Relaxed structures from a DFT study of these cases:
- N on Si's site with added H near the interface of SiO2 on Si0.75Ge0.25(001) strained to Si
- N on Si's site near the interface of SiO2 on Si0.75Ge0.25(001) strained to Si

They can include metastable forms and reference structures, such as a clean host or a free molecule. Learned potentials proposed many of the starting structures, and made any amorphous part.

A periodic cell (Ge20H7NO69Si112), relaxed in r2SCAN:
209
Lattice="10.8886 0 0 0 10.8886 0 0.5327 0.1803 30.2467" pbc="T T T"
O 2.786 8.21 0.164
O 8.299 2.722 0.256
Si 4.377 4.115 0.637
Si 1.63 7.109 0.6
Si 3.918 9.326 0.632
Si 1.264 1.293 0.715
Si 7.226 1.571 0.765
Si 9.416 3.794 0.839
Si 7.425 7.396 0.77
Si 9.122 9.118 0.754
Si 2.784 5.421 1.851
Si 2.807 0.054 1.977
Si 8.293 5.542 1.977
Si 0.066 8.211 1.979
Si 5.551 8.216 1.959
Si 5.654 2.777 2.061
Si 8.263 10.862 2.106
Si 10.904 2.617 2.182
Si 4.181 1.423 3.343
Si 1.464 4.087 3.33
Si 4.167 6.789 3.271
Si 1.437 9.571 3.35
Si 6.966 4.17 3.405
Si 9.656 6.832 3.401
Si 6.815 9.573 3.423
Si 9.577 1.298 3.531
Si 2.837 2.78 4.732
Si 2.829 8.188 4.666
Si 8.248 8.219 4.743
Ge 5.471 0.042 4.81
Si 8.275 2.779 4.794
Ge 0.099 5.429 4.775
Ge 5.497 5.464 4.757
Ge 0.088 10.839 4.851
Ge 1.488 6.857 6.149
Ge 1.473 1.415 6.172
Ge 6.887 1.442 6.193
Si 4.152 4.105 6.178
Si 9.617 4.085 6.202
Ge 6.881 6.87 6.175
Si 4.103 9.523 6.157
Si 9.561 9.522 6.22
Si 8.251 5.462 7.541
Si 10.951 8.183 7.548
Si 8.246 0.055 7.587
Si 10.971 2.749 7.583
Si 5.508 2.783 7.576
Si 2.822 5.47 7.563
Si 5.465 8.22 7.567
Si 2.797 10.893 7.558
Si 4.142 1.403 8.896
Si 1.484 4.077 8.918
Si 6.896 4.126 8.93
Si 9.601 6.821 8.901
Si 1.412 9.544 8.914
Si 6.856 9.573 8.903
Si 9.582 1.446 8.981
Si 4.105 6.865 8.969
Si 8.227 8.2 10.222
Si 2.848 2.749 10.315
Ge 10.968 5.42 10.269
Ge 5.497 5.464 10.313
Ge 5.477 10.94 10.302
Ge 10.94 10.898 10.322
Si 8.261 2.863 10.379
Si 2.714 8.218 10.357
Ge 1.473 1.395 11.722
Ge 6.848 1.478 11.716
Si 4.164 4.102 11.744
Ge 6.901 6.868 11.693
Si 9.522 9.511 11.65
Si 4.082 9.592 11.692
Si 9.631 4.226 11.82
Ge 1.335 6.8 11.796
Si 5.474 8.26 12.99
Si 8.177 10.882 12.988
Si 10.998 2.775 13.09
Si 2.834 5.453 13.127
Si 10.574 8.012 13.123
Si 5.56 2.862 13.197
Si 8.407 5.784 13.209
Si 2.762 10.865 13.166
N 9.217 7.199 14.045
Si 9.611 1.293 14.273
Si 1.304 9.272 14.332
Si 4.246 6.878 14.4
Si 6.836 9.538 14.383
Si 1.535 4.042 14.49
Si 7.099 4.237 14.538
Si 4.177 1.417 14.564
Si 8.399 8.126 15.413
Si 10.933 10.728 15.564
H 10.217 6.214 15.692
Si 8.408 2.633 15.762
Si 2.758 8.078 15.76
Ge 5.789 5.741 15.854
Ge 5.551 10.891 15.906
Si 3.05 2.952 15.975
Ge 0.34 5.189 16.177
O 1.181 0.77 16.295
Si 9.476 9.606 16.941
Si 7.329 1.048 17.135
Si 4.299 4.541 17.116
Si 3.975 9.538 17.097
Si 10.122 3.39 17.175
Si 1.949 6.468 17.302
Ge 7.124 7.165 17.364
Si 0.91 1.833 17.489
O 2.381 2.536 17.473
O 8.335 10.674 17.491
O 3.219 5.572 17.82
H 3.107 10.42 17.927
O 5.147 3.777 18.271
O 10.031 8.788 18.253
O 6.965 1.866 18.511
Si 5.481 8.521 18.531
H 9.725 3.642 18.574
O 1.243 7.175 18.587
O 0.486 0.995 18.808
Si 6.446 3.293 19.088
O 7.626 4.413 19.077
O 9.693 6.313 19.188
Si 10.687 7.607 19.163
Si 8.094 5.962 19.325
O 6.006 9.847 19.375
O 4.94 7.476 19.695
Si 11.018 1.174 20.373
O 5.954 3.08 20.598
O 9.416 1.149 20.694
O 10.986 8.16 20.651
O 0.763 2.576 20.834
O 7.799 6.258 20.915
Si 5.693 10.402 20.873
O 4.699 0.783 20.953
O 0.761 10.753 21.091
O 3.347 2.985 21.188
Si 4.657 7.641 21.291
Si 4.792 2.331 21.432
O 7.084 10.901 21.501
O 1.658 4.952 21.585
O 3.126 7.228 21.629
Si 1.863 3.334 21.738
O 4.986 9.184 21.686
Si 10.936 9.416 21.663
Si 8.627 0.269 21.822
O 9.365 9.722 21.923
O 5.598 6.673 22.169
Si 7.084 6.085 22.369
Si 2.413 6.059 22.495
O 7.028 4.538 22.866
O 5.263 2.506 22.975
O 0.779 9.1 23.053
O 8.727 1.022 23.239
O 1.602 2.798 23.238
O 3.546 5.237 23.31
O 1.433 6.666 23.62
O 7.79 6.947 23.55
Si 6.233 3.492 23.828
H 2.018 3.227 23.993
Si 0.712 7.983 24.209
O 10.091 7.603 24.552
Si 8.111 1.215 24.713
O 7.224 2.566 24.705
O 5.356 4.343 24.891
Si 3.947 5.121 24.863
Si 8.602 7.178 24.932
O 7.221 10.798 25.127
O 2.752 4.235 25.527
O 4.075 6.576 25.541
O 1.408 8.542 25.537
O 9.357 1.427 25.722
O 8.642 5.779 25.765
O 7.99 8.369 25.861
O 5.469 8.823 25.93
Si 6.912 9.555 26.131
H 2.812 10.578 26.086
O 0.766 2.714 26.368
Si 4.577 7.657 26.64
Si 2.161 9.404 26.678
Si 2.042 3.59 26.83
Si 10.174 2.23 26.855
O 9.352 3.588 27.216
Si 8.954 5.164 27.231
O 3.294 8.398 27.3
O 3.122 2.633 27.553
O 6.932 10.188 27.635
O 5.303 4.151 27.656
O 5.444 6.83 27.742
O 1.635 4.79 27.825
O 1.097 9.916 27.792
O 10.183 6.021 27.887
O 5.361 1.442 27.971
O 10.38 1.179 28.078
O 7.619 5.331 28.122
Si 4.567 2.823 28.246
Si 6.029 5.441 28.343
Si 6.153 0.23 28.712
Si 0.569 5.543 28.778
Si 11.034 10.76 28.796
O 9.908 9.766 29.422
O 1.355 6.755 29.507
O 5.105 10.19 29.534
H 7.666 7.347 29.582
O 7.213 0.942 29.699
O 4.405 3.122 29.834
O 10.885 4.482 29.848
O 5.729 5.381 29.943
H 2.316 2.439 29.989
O 0.975 0.348 30.094

A periodic cell (Ge20H7NO69Si112), relaxed in r2SCAN:
209
Lattice="10.8886 0 0 0 10.8886 0 0.5327 0.1803 30.2467" pbc="T T T"
O 2.784 8.215 0.16
O 8.294 2.728 0.251
Si 4.377 4.121 0.626
Si 1.629 7.112 0.599
Si 3.912 9.333 0.629
Si 1.26 1.296 0.707
Si 9.118 9.123 0.747
Si 7.221 1.577 0.76
Si 9.413 3.797 0.835
Si 7.422 7.4 0.763
Si 2.785 5.425 1.845
Si 2.799 0.058 1.973
Si 8.29 5.545 1.971
Si 0.062 8.215 1.973
Si 5.549 8.22 1.952
Si 5.649 2.781 2.054
Si 8.258 10.866 2.099
Si 10.901 2.619 2.176
Si 4.177 1.426 3.337
Si 1.463 4.088 3.322
Si 4.166 6.792 3.264
Si 1.433 9.573 3.345
Si 6.962 4.172 3.397
Si 9.654 6.833 3.395
Si 6.812 9.575 3.417
Si 9.574 1.299 3.524
Si 2.834 2.782 4.726
Ge 5.495 5.466 4.749
Si 2.827 8.188 4.66
Si 8.246 8.22 4.737
Ge 5.467 0.043 4.803
Si 8.271 2.78 4.785
Ge 0.098 5.43 4.768
Ge 10.972 10.84 4.846
Ge 1.486 6.859 6.143
Si 4.101 9.522 6.149
Ge 1.47 1.415 6.166
Ge 6.886 1.442 6.186
Si 4.151 4.107 6.171
Si 9.616 4.082 6.192
Ge 6.88 6.869 6.168
Si 9.56 9.522 6.215
Si 8.252 5.458 7.53
Si 10.951 8.185 7.544
Si 2.794 10.891 7.549
Si 8.245 0.053 7.58
Si 10.965 2.745 7.578
Si 5.505 2.783 7.568
Si 2.821 5.471 7.557
Si 5.464 8.218 7.559
Si 4.139 1.399 8.883
Si 1.48 4.076 8.907
Si 6.899 4.122 8.92
Si 9.6 6.817 8.89
Si 1.412 9.546 8.913
Si 6.855 9.57 8.896
Si 9.581 1.436 8.981
Si 4.106 6.865 8.963
Si 8.227 8.194 10.21
Si 2.841 2.741 10.299
Ge 10.969 5.421 10.26
Ge 5.501 5.461 10.301
Ge 5.473 10.936 10.29
Ge 10.939 10.891 10.332
Si 8.257 2.853 10.372
Si 2.718 8.221 10.353
Ge 1.472 1.401 11.727
Ge 6.842 1.466 11.708
Si 4.162 4.092 11.716
Ge 6.902 6.867 11.684
Si 9.524 9.485 11.654
Si 4.084 9.596 11.693
Si 9.633 4.216 11.803
Ge 1.343 6.798 11.787
Si 5.481 8.263 12.984
Si 8.175 10.866 12.973
Si 11.007 2.792 13.096
Si 2.839 5.436 13.098
Si 10.584 7.986 13.135
Si 5.537 2.85 13.175
Si 8.403 5.762 13.189
Si 2.763 10.87 13.172
N 9.255 7.124 14.079
Si 9.606 1.289 14.242
Si 1.299 9.274 14.339
Si 4.252 6.861 14.37
Si 6.855 9.52 14.385
Si 1.502 4.114 14.505
Si 7.078 4.217 14.493
Si 4.153 1.439 14.578
Si 8.426 8.093 15.424
Si 10.93 10.748 15.558
Si 8.383 2.628 15.713
Si 2.764 8.058 15.733
Ge 5.811 5.743 15.821
Ge 10.971 5.568 15.883
Ge 5.552 10.896 15.895
Si 3.018 3.011 15.98
O 1.142 0.834 16.283
Si 9.487 9.604 16.927
Si 10.113 3.562 16.965
Si 7.339 1.047 17.13
Si 4.335 4.562 17.105
H 1.193 5.076 17.126
Si 3.98 9.524 17.083
Si 2.011 6.483 17.321
Si 0.836 1.953 17.421
Ge 7.13 7.159 17.363
O 2.331 2.607 17.472
O 8.336 10.664 17.475
O 3.323 5.651 17.837
H 3.085 10.401 17.891
O 5.184 3.77 18.237
O 10.053 8.799 18.243
H 9.729 3.874 18.355
O 6.991 1.861 18.512
Si 5.491 8.53 18.529
O 1.239 7.14 18.581
O 11.21 1.158 18.736
Si 6.466 3.288 19.083
O 7.646 4.405 19.099
O 9.687 6.33 19.208
Si 10.69 7.611 19.153
Si 8.092 5.963 19.329
O 6 9.867 19.369
O 4.965 7.488 19.701
Si 10.95 1.257 20.325
O 5.939 3.083 20.582
O 11.009 8.182 20.628
O 9.363 1.235 20.709
O 0.738 2.629 20.81
O 4.663 0.802 20.93
O 7.777 6.274 20.911
Si 5.672 10.43 20.862
O 0.713 10.804 20.972
O 3.326 3.019 21.164
Si 4.66 7.664 21.292
Si 4.764 2.349 21.41
O 7.049 10.952 21.503
O 1.638 4.993 21.569
O 3.125 7.255 21.605
Si 10.918 9.472 21.594
Si 1.842 3.374 21.717
O 4.976 9.21 21.68
Si 8.598 0.306 21.809
O 9.339 9.757 21.834
O 5.59 6.703 22.188
Si 7.075 6.101 22.37
Si 2.39 6.104 22.476
O 7.008 4.552 22.858
O 5.231 2.525 22.955
O 0.752 9.193 23
O 1.581 2.832 23.214
O 8.722 1.001 23.254
O 3.506 5.275 23.306
O 7.801 6.958 23.541
O 1.403 6.747 23.574
Si 6.206 3.504 23.811
H 2 3.253 23.971
Si 0.7 8.076 24.16
O 10.082 7.702 24.534
Si 8.086 1.222 24.714
O 7.196 2.572 24.681
O 5.327 4.357 24.871
Si 3.919 5.137 24.853
Si 8.612 7.214 24.919
O 7.19 10.81 25.131
O 2.728 4.243 25.512
O 4.05 6.586 25.542
O 1.425 8.64 25.471
O 9.322 1.446 25.732
O 8.692 5.812 25.744
O 7.965 8.378 25.858
O 5.444 8.833 25.933
Si 6.888 9.563 26.132
H 2.837 10.633 26.129
O 0.75 2.715 26.362
Si 4.546 7.67 26.64
Si 2.155 9.45 26.663
Si 2.025 3.595 26.819
Si 10.153 2.247 26.855
O 9.347 3.615 27.211
Si 8.957 5.194 27.218
O 3.257 8.411 27.287
O 3.112 2.645 27.541
O 5.293 4.162 27.642
O 6.917 10.192 27.636
O 5.406 6.843 27.748
O 1.617 4.798 27.811
O 1.067 9.938 27.765
O 10.174 6.043 27.904
O 5.351 1.453 27.962
O 10.357 1.2 28.082
O 7.602 5.367 28.076
Si 4.558 2.834 28.234
Si 6.015 5.456 28.328
Si 6.141 0.241 28.709
Si 0.564 5.549 28.778
Si 11.017 10.775 28.786
O 9.898 9.777 29.416
O 1.359 6.755 29.505
O 5.091 10.204 29.532
H 7.664 7.349 29.576
O 7.203 0.952 29.694
O 4.396 3.134 29.821
O 10.886 4.483 29.845
O 5.738 5.381 29.931
H 2.316 2.444 29.985
O 0.973 0.355 30.079

A periodic cell (Ge20H7NO69Si112, charge +1, net moment 1 μB), relaxed in r2SCAN:
209
Lattice="10.8886 0 0 0 10.8886 0 0.5327 0.1803 30.2467" pbc="T T T"
O 2.809 8.213 0.157
O 8.323 2.729 0.252
Si 4.396 4.124 0.635
Si 1.652 7.115 0.594
Si 3.936 9.332 0.625
Si 1.281 1.287 0.702
Si 9.14 9.115 0.747
Si 7.247 1.58 0.757
Si 9.443 3.794 0.838
Si 7.449 7.392 0.758
Si 2.807 5.428 1.844
Si 5.578 8.218 1.941
Si 2.829 0.058 1.967
Si 8.321 5.544 1.969
Si 0.091 8.218 1.969
Si 5.681 2.785 2.053
Si 8.288 10.866 2.091
Si 0.046 2.617 2.173
Si 4.21 1.425 3.326
Si 1.495 4.086 3.316
Si 4.198 6.792 3.255
Si 1.466 9.573 3.337
Si 6.997 4.172 3.393
Si 9.69 6.832 3.385
Si 6.844 9.571 3.404
Si 9.608 1.296 3.515
Si 2.865 8.192 4.647
Si 2.872 2.783 4.713
Ge 5.531 5.469 4.738
Si 8.283 8.22 4.722
Ge 5.504 0.044 4.787
Si 8.311 2.78 4.774
Ge 0.135 5.43 4.755
Ge 0.121 10.841 4.835
Ge 1.512 1.415 6.149
Ge 1.529 6.856 6.123
Si 4.144 9.524 6.133
Ge 6.925 1.439 6.167
Si 4.192 4.106 6.155
Si 9.659 4.084 6.178
Ge 6.925 6.867 6.153
Si 9.598 9.521 6.197
Si 5.55 2.783 7.547
Si 2.868 5.473 7.536
Si 8.297 5.457 7.516
Si 5.515 8.223 7.537
Si 10.992 8.181 7.515
Si 2.841 10.895 7.53
Si 8.287 0.056 7.559
Si 11.014 2.751 7.557
Si 4.184 1.408 8.866
Si 9.626 1.443 8.949
Si 1.53 4.081 8.887
Si 6.946 4.115 8.901
Si 9.646 6.822 8.869
Si 4.166 6.864 8.933
Si 1.456 9.539 8.874
Si 6.901 9.577 8.876
Ge 11.017 5.425 10.236
Si 8.277 8.203 10.187
Si 2.896 2.757 10.282
Ge 5.559 5.461 10.278
Si 2.775 8.222 10.303
Ge 5.522 10.946 10.269
Ge 10.992 10.898 10.278
Si 8.31 2.852 10.353
Si 9.593 9.498 11.607
Si 4.122 9.599 11.647
Ge 1.52 1.394 11.674
Ge 6.892 1.468 11.697
Si 4.232 4.097 11.705
Ge 1.438 6.785 11.737
Ge 6.968 6.861 11.66
Si 9.689 4.215 11.777
Si 5.499 8.238 12.923
Si 11.05 2.764 13.044
Si 10.719 8.015 13.045
Si 8.237 10.856 12.952
Si 2.908 5.438 13.089
Si 2.817 10.886 13.124
Si 5.608 2.867 13.177
Si 8.482 5.769 13.167
N 9.379 7.17 14
Si 9.633 1.311 14.231
Si 1.362 9.321 14.304
Si 6.827 9.521 14.318
Si 1.585 4.04 14.433
Si 4.273 6.902 14.374
Si 4.206 1.43 14.54
Si 7.15 4.253 14.513
Si 8.591 8.248 15.164
Si 10.982 10.791 15.523
Si 8.435 2.647 15.73
Si 2.794 8.117 15.733
Ge 5.801 5.743 15.822
Ge 0.303 5.308 15.942
Ge 5.59 10.893 15.87
Si 3.068 2.952 15.981
O 1.168 0.878 16.272
H 8.109 7.543 16.658
Si 9.536 9.672 16.905
Si 7.344 1.069 17.098
Si 10.139 3.533 17.066
Si 4.3 4.555 17.103
Si 3.974 9.604 17.071
Si 1.914 6.503 17.208
O 8.337 10.67 17.44
Si 0.888 1.937 17.475
O 2.39 2.572 17.486
O 3.174 5.586 17.734
Ge 6.871 7.019 17.654
H 3.085 10.535 17.819
O 9.986 8.749 18.17
O 5.175 3.878 18.295
H 9.719 3.856 18.439
O 6.927 1.87 18.464
O 1.181 7.134 18.517
Si 5.351 8.608 18.629
O 0.374 1.097 18.761
Si 6.419 3.267 19.123
Si 10.647 7.595 19.119
O 7.647 4.337 19.22
O 9.626 6.321 19.177
Si 8.079 5.888 19.468
O 5.936 9.889 19.468
O 4.769 7.545 19.74
Si 10.953 1.216 20.351
O 5.886 2.989 20.6
O 10.954 8.186 20.581
O 9.357 1.181 20.701
O 0.713 2.605 20.824
O 7.841 6.239 21.034
Si 5.649 10.406 20.991
O 0.713 10.772 21.011
O 4.606 0.743 21.075
O 3.291 2.985 21.202
Si 4.59 7.64 21.364
Si 4.717 2.309 21.483
O 1.612 4.967 21.605
Si 10.908 9.434 21.612
O 7.045 10.938 21.57
O 3.063 7.257 21.717
Si 8.603 0.289 21.848
Si 1.807 3.347 21.753
O 5 9.152 21.794
O 9.338 9.736 21.886
O 5.55 6.602 22.125
Si 7.034 6.058 22.443
Si 2.35 6.059 22.548
O 6.998 4.503 22.894
O 5.196 2.516 23.013
O 0.775 9.096 22.982
O 1.534 2.799 23.243
O 8.746 1.02 23.27
O 3.495 5.234 23.336
O 7.66 6.947 23.636
O 1.353 6.66 23.659
Si 6.194 3.473 23.866
H 1.954 3.208 24.008
Si 0.651 8.019 24.179
O 10.003 7.694 24.458
Si 8.101 1.201 24.739
O 7.183 2.533 24.722
O 5.333 4.353 24.913
Si 3.916 5.117 24.886
Si 8.57 7.197 24.957
O 7.222 10.77 25.122
O 2.732 4.213 25.534
O 4.045 6.58 25.544
O 1.329 8.592 25.509
O 9.329 1.432 25.76
O 8.71 5.79 25.758
O 7.969 8.352 25.927
O 5.449 8.829 25.938
H 2.788 10.591 26.037
Si 6.895 9.55 26.151
O 0.748 2.707 26.387
Si 4.541 7.67 26.64
Si 2.123 9.433 26.643
Si 2.025 3.584 26.846
Si 10.154 2.241 26.884
O 9.344 3.605 27.24
Si 8.958 5.184 27.241
O 3.243 8.413 27.265
O 3.107 2.636 27.576
O 6.924 10.205 27.639
O 5.276 4.172 27.657
O 1.625 4.807 27.813
O 5.394 6.849 27.756
O 1.083 9.959 27.768
O 10.171 6.038 27.928
O 5.363 1.464 27.969
O 10.358 1.202 28.116
O 7.594 5.37 28.078
Si 4.558 2.837 28.253
Si 6.009 5.463 28.335
Si 6.152 0.253 28.713
Si 0.576 5.554 28.785
Si 11.028 10.773 28.799
O 9.914 9.76 29.415
O 1.372 6.763 29.506
O 5.106 10.211 29.532
H 7.697 7.339 29.571
O 7.219 0.958 29.696
O 4.412 3.131 29.843
O 10.92 4.481 29.857
O 5.746 5.39 29.941
H 2.328 2.424 29.965
O 0.977 0.338 30.103

A periodic cell (Ge20H7NO69Si112, charge +1, net moment 1 μB), relaxed in r2SCAN:
209
Lattice="10.8886 0 0 0 10.8886 0 0.5327 0.1803 30.2467" pbc="T T T"
O 2.8 8.217 0.166
O 8.311 2.732 0.256
Si 4.389 4.121 0.625
Si 1.643 7.116 0.595
Si 3.929 9.335 0.629
Si 1.273 1.297 0.705
Si 9.133 9.122 0.75
Si 7.238 1.579 0.757
Si 9.43 3.801 0.836
Si 7.438 7.4 0.765
Si 2.799 5.428 1.843
Si 2.818 0.063 1.971
Si 8.308 5.55 1.974
Si 0.08 8.22 1.973
Si 5.566 8.222 1.952
Si 5.667 2.784 2.053
Si 8.276 10.87 2.099
Si 10.92 2.624 2.176
Si 4.194 1.43 3.335
Si 1.48 4.094 3.32
Si 4.181 6.795 3.261
Si 1.452 9.579 3.342
Si 6.98 4.176 3.395
Si 9.673 6.84 3.394
Si 6.83 9.58 3.415
Si 9.591 1.305 3.522
Si 2.853 2.789 4.722
Ge 5.514 5.472 4.744
Si 2.848 8.196 4.656
Si 8.267 8.229 4.734
Ge 5.485 0.048 4.8
Si 8.29 2.787 4.782
Ge 0.118 5.437 4.765
Ge 0.102 10.848 4.841
Ge 1.508 6.866 6.138
Si 4.121 9.529 6.148
Ge 1.487 1.423 6.16
Ge 6.902 1.45 6.181
Si 4.173 4.113 6.164
Si 9.635 4.093 6.187
Ge 6.9 6.877 6.161
Si 9.579 9.533 6.211
Si 2.852 5.482 7.548
Si 8.271 5.469 7.525
Si 10.972 8.194 7.534
Si 2.812 10.901 7.543
Si 8.264 0.069 7.574
Si 5.521 2.788 7.565
Si 10.985 2.758 7.57
Si 5.49 8.225 7.556
Si 4.154 1.408 8.883
Si 1.511 4.086 8.89
Si 6.919 4.13 8.912
Si 9.618 6.832 8.881
Si 1.434 9.552 8.902
Si 6.875 9.586 8.889
Si 9.599 1.456 8.973
Si 4.138 6.87 8.963
Ge 11.015 5.449 10.234
Si 8.262 8.224 10.205
Si 2.855 2.753 10.297
Ge 5.527 5.454 10.309
Si 2.75 8.233 10.34
Ge 5.488 10.944 10.285
Ge 10.959 10.906 10.307
Si 8.268 2.871 10.371
Si 9.554 9.522 11.649
Ge 1.478 1.405 11.712
Ge 6.861 1.467 11.705
Si 4.167 4.103 11.726
Ge 6.899 6.915 11.676
Si 4.102 9.604 11.692
Si 9.697 4.223 11.768
Ge 1.379 6.82 11.775
Si 8.617 5.986 13.027
Si 5.484 8.277 13.008
Si 8.177 10.868 12.979
Si 11.004 2.772 13.094
Si 2.845 5.449 13.106
Si 10.672 8.068 13.125
Si 5.481 2.776 13.169
Si 2.763 10.873 13.156
H 7.934 4.851 13.99
N 9.354 7.204 14.087
Si 9.59 1.29 14.259
Si 4.244 6.873 14.382
Si 1.341 9.322 14.364
Si 6.869 9.524 14.401
Si 1.529 4.064 14.471
Si 4.136 1.382 14.59
Si 6.821 3.971 14.769
Si 8.444 8.116 15.447
Si 10.911 10.752 15.582
Si 8.395 2.552 15.823
Si 2.779 8.086 15.756
Ge 5.745 5.768 15.9
Ge 5.554 10.87 15.915
Si 3.019 2.958 15.987
Ge 11.132 5.316 15.999
O 1.115 0.866 16.278
Si 9.478 9.614 16.984
Si 10.09 3.523 17.112
Si 4.24 4.549 17.14
Si 3.981 9.53 17.112
Si 7.298 1.007 17.199
Si 1.881 6.5 17.25
Ge 7.144 7.155 17.383
Si 0.851 1.922 17.483
O 2.346 2.569 17.487
O 8.308 10.641 17.546
O 3.108 5.552 17.787
H 3.094 10.426 17.907
O 5.105 3.799 18.287
O 10.014 8.793 18.291
O 6.906 1.865 18.534
H 9.701 3.819 18.5
O 1.2 7.169 18.56
Si 5.481 8.521 18.553
O 0.363 1.081 18.771
Si 6.396 3.298 19.116
O 7.588 4.405 19.093
O 9.671 6.31 19.212
Si 10.668 7.601 19.19
Si 8.078 5.946 19.359
O 5.999 9.85 19.388
O 4.948 7.459 19.695
Si 10.962 1.203 20.362
O 5.9 3.09 20.617
O 9.368 1.169 20.707
O 10.992 8.151 20.667
O 0.727 2.592 20.825
O 7.779 6.251 20.935
Si 5.676 10.399 20.893
O 4.68 0.778 20.962
O 0.73 10.762 21.018
O 3.304 2.964 21.216
Si 4.643 7.626 21.296
Si 4.753 2.321 21.46
O 7.063 10.892 21.526
O 1.629 4.957 21.582
O 3.109 7.217 21.602
O 4.965 9.171 21.682
Si 10.932 9.435 21.651
Si 8.607 0.272 21.842
Si 1.82 3.339 21.751
O 9.36 9.731 21.911
O 5.577 6.658 22.174
Si 7.062 6.073 22.393
Si 2.387 6.065 22.489
O 7.01 4.523 22.87
O 5.24 2.494 22.995
O 0.793 9.148 23.036
O 1.533 2.81 23.246
O 8.717 1.02 23.257
O 3.516 5.244 23.308
O 1.41 6.699 23.599
O 7.761 6.943 23.565
Si 6.214 3.485 23.842
H 1.953 3.226 24.007
Si 0.7 8.022 24.189
O 10.067 7.659 24.498
Si 8.1 1.217 24.732
O 7.206 2.564 24.719
O 5.335 4.352 24.888
Si 3.925 5.127 24.86
Si 8.603 7.193 24.928
O 7.213 10.796 25.134
O 2.734 4.237 25.52
O 4.058 6.583 25.535
O 1.386 8.563 25.528
O 9.345 1.435 25.739
O 8.688 5.792 25.753
O 7.984 8.366 25.871
O 5.462 8.825 25.931
Si 6.906 9.552 26.137
H 2.807 10.589 26.072
O 0.762 2.713 26.375
Si 4.562 7.663 26.636
Si 2.152 9.419 26.667
Si 2.039 3.591 26.831
Si 10.168 2.24 26.865
O 9.355 3.603 27.224
Si 8.966 5.181 27.228
O 3.278 8.407 27.29
O 3.126 2.639 27.55
O 6.934 10.185 27.64
O 5.309 4.156 27.651
O 5.423 6.835 27.741
O 1.639 4.796 27.825
O 1.095 9.936 27.786
O 10.188 6.035 27.901
O 5.368 1.449 27.967
O 10.373 1.194 28.094
O 7.618 5.361 28.097
Si 4.573 2.829 28.24
Si 6.03 5.452 28.331
Si 6.16 0.238 28.709
Si 0.578 5.552 28.778
Si 11.034 10.771 28.795
O 9.913 9.77 29.421
O 1.368 6.763 29.506
O 5.112 10.204 29.538
H 7.68 7.347 29.579
O 7.221 0.95 29.697
O 4.411 3.128 29.83
O 10.904 4.491 29.854
O 5.745 5.385 29.936
H 2.325 2.439 29.976
O 0.976 0.349 30.1
